DFT-r2SCAN gives NiWO4 (nickel tungstate) (space group P2/c) a shear modulus of 75 GPa and a Young's modulus of 196 GPa.